Computed values

Task: estimate the DFT (r2SCAN) result for ZrCuPS [P3m1].
Answer: mass density 4.98 g/cm3, energy relative to the most stable decomposition products 1 meV per atom and atomisation energy per atom 5.14 eV atom⁻¹

Task: estimate the r2SCAN+D4 result for AsOCl (arsenic oxychloride) [P2$_{1}$2$_{1}$2$_{1}$].
Answer: mass density 3.13 g/cm3 and energy relative to the most stable decomposition products 6 meV per atom

Q: What does DFT (LDA) give for BaCaSn$_{6}$ [P4/mmm]?
A: The mass density is 6.95 g/cm3, the energy relative to the most stable decomposition products is 39 meV per atom and the DOS at E$_{F}$ is 0.25 per eV per atom.

Q: What does DFT (r2SCAN) give for Sc$_{2}$In$_{2}$Te$_{3}$Se [R3m]?
A: The mass density is 5.50 g/cm3, the atomisation energy per atom is 3.85 eV atom⁻¹ and the DOS at E$_{F}$ is 0.06 per eV per atom.

Q: What does r2SCAN+rVV10 give for InAsS4 [I-4]?
A: The mass density is 3.48 g/cm3, the energy relative to the most stable decomposition products is 84 meV per atom and the atomisation energy per atom is 3.31 eV atom⁻¹.

Q: What does DFT (r2SCAN) give for ReOsB$_{4}$ [Pmma]?
A: The mass density is 12.88 g/cm3, the energy relative to the most stable decomposition products is -32 meV per atom, the atomisation energy per atom is 7.06 eV atom⁻¹ and the DOS at E$_{F}$ is 0.14 per eV per atom.

Q: What does r2SCAN+rVV10 give for NaYSnTe$_{3}$ [Imm2]?
A: The mass density is 5.39 g/cm3 and the atomisation energy per atom is 3.85 eV atom⁻¹.

Task: estimate the DFT (r2SCAN) result for KAg5Si3O9 [P212121].
Answer: mass density 5.16 g/cm3, energy relative to the most stable decomposition products 52 meV per atom and atomisation energy per atom 4.75 eV atom⁻¹

Q: What does DFT (r2SCAN) give for CaNb$_{3}$In$_{2}$ [P4/mmm]?
A: The mass density is 7.04 g/cm3, the energy relative to the most stable decomposition products is 81 meV per atom, the atomisation energy per atom is 4.57 eV atom⁻¹ and the DOS at E$_{F}$ is 0.47 per eV per atom.

Q: What does DFT (r2SCAN) give for Zr5Te3I [Cm]?
A: The mass density is 7.04 g/cm3, the energy relative to the most stable decomposition products is 64 meV per atom, the atomisation energy per atom is 4.89 eV atom⁻¹ and the DOS at E$_{F}$ is 0.39 per eV per atom.

Task: estimate the DFT (r2SCAN) result for LiPd$_{2}$Ag$_{2}$ [P6$_{3}$/mmc].
Answer: mass density 9.42 g/cm3, energy relative to the most stable decomposition products 39 meV per atom, atomisation energy per atom 3.29 eV atom⁻¹ and DOS at E$_{F}$ 0.35 per eV per atom

Task: estimate the r2SCAN+rVV10 result for AlSi$_{8}$As [R3m].
Answer: mass density 2.63 g/cm3, energy relative to the most stable decomposition products 32 meV per atom and atomisation energy per atom 4.62 eV atom⁻¹